Calculated properties

According to optB88-vdW, rhombohedral Hf3TiN4 in R-3m (+2% biaxial strain in the (0001) plane) has an electronic DOS in a window of about ±0.2 eV centered on the Fermi energy of 0.339 states/eV per atom, a strain energy of 12.70 meV per atom and a mean in-plane stress σ_∥ (positive = tensile) of 8.738 GPa.
According to PBE, tetragonal La2FeAlO6 in P4/mmm has an electronic DOS in a window of about ±0.2 eV centered on the Fermi energy of 0.253 states/eV per atom, a spin polarization near the Fermi level of -55.60 % and a largest atomic spin magnetic moment of 2.106 Bohr magnetons.
At the LDA level, hexagonal TaWSe4 in P-6m2 shows an electronic DOS in a window of about ±0.2 eV centered on the Fermi energy of 0.443 states/eV per atom.
At the PBE level, trigonal Mn2PBr in P3m1 (on the lattice of Mn2PI) shows an electronic DOS in a window of about ±0.2 eV centered on the Fermi energy of 0.876 states/eV per atom, a mean Fermi speed of 1.788 10⁵ m/s, a spin polarization near the Fermi level of -62.69 % and a largest atomic spin magnetic moment of 3.966 Bohr magnetons.
According to PBE, gamma TiAl has an electronic DOS in a window of about ±0.2 eV centered on the Fermi energy of 0.897 states/eV per atom and a mean Fermi speed of 3.691 10⁵ m/s.
At the RPBE level, CsCl-type NiSi shows an electronic DOS in a window of about ±0.2 eV centered on the Fermi energy of 0.315 states/eV per atom and a mean Fermi speed of 6.853 10⁵ m/s.
At the r2SCAN level, Li2Fe2PAs in P4mm shows an electronic DOS in a window of about ±0.2 eV centered on the Fermi energy of 0.526 states/eV per atom.
At the WC level, a 2D sheet of NbWMoS6 shows an electronic DOS in a window of about ±0.2 eV centered on the Fermi energy of 0.361 states/eV per atom.
According to PBEsol, cubic TiH2 (remark: doubtful: the average over energy may be far from the value at the Fermi level itself, and can even change the other way) has an electronic DOS in a window of about ±0.2 eV centered on the Fermi energy of 0.579 states/eV per atom.
At the optB88-vdW level, trigonal SnSi3Ge4 in P3m1 shows an electronic DOS in a window of about ±0.2 eV centered on the Fermi energy of 0.095 states/eV per atom.
At the PBE+D3(BJ) level, tetragonal Zr2Pd3AlCl2 in I-4m2 (on the lattice of Ti2Pd3AlCl2) shows an electronic DOS in a window of about ±0.2 eV centered on the Fermi energy of 0.588 states/eV per atom.
At the PBE level, orthorhombic SrPtZn in Ima2 (-0.8% biaxial strain in the (001) plane) shows an electronic DOS in a window of about ±0.2 eV centered on the Fermi energy of 0.438 states/eV per atom, a strain energy of 1.242 meV per atom and a mean in-plane stress σ_∥ (positive = tensile) of -0.902 GPa.
At the PBE level, rutile-type PdF2 in P4_2/mnm (on the lattice of CrF2) shows an electronic DOS in a window of about ±0.2 eV centered on the Fermi energy of 0.786 states/eV per atom.
According to PBEsol, hexagonal Sb in P6_3/mmc has an electronic DOS in a window of about ±0.2 eV centered on the Fermi energy of 0.663 states/eV per atom and a mean Fermi speed of 11.27 10⁵ m/s.
According to PBE, a 2D sheet of NbWS4 has an electronic DOS in a window of about ±0.2 eV centered on the Fermi energy of 0.444 states/eV per atom.
According to PW91, trigonal Pt2Au in P-3m1 has an electronic DOS in a window of about ±0.2 eV centered on the Fermi energy of 1.205 states/eV per atom and a mean Fermi speed of 3.972 10⁵ m/s.